reaction Ru(acac)2(CO)2* + O* → Ru(CH3C(O)CHC(CH2)O)(acac)(CO)2* + OH* on Ru(0001) precovered with 7.5 O per nm², 1.59 nm² cell, acac: acetylacetonate / optB88-vdW//rev-vdW-DF2 (remark: the same calculation in rev-vdW-DF2 missed its lab check on clean surfaces' barriers; the clean surface's cell may differ in width) / energy of the transition state less that on the clean surface, both relative to the gas: 1.51 eV